Crystal & Space group & Case & Theory & Remark & E$_{surf}$ [J/m2] \\
\hline
Ti2WCu4Al & P21/m & (100) surface, 11.6 Å film & HSE06 & doubtful: it includes the strain energy of another functional's geometry & 2.20 \\
MoPt$_3$Pd$_3$(0001) slab & P6$_3$/m & thickness t = 11.2 Å & r2SCAN+rVV10 & - & 2.20 \\
YbGa$_2$Al$_2$(100) slab & I4/mmm & thickness t = 4.1 Å & SevenNet-0 (machine-learned potential) & - & 0.75 \\
CrRh(110) slab & P4/mmm & thickness t = 11.1 Å & r2SCAN+rVV10 & doubtful: it includes the strain energy of another functional's geometry & 1.77 \\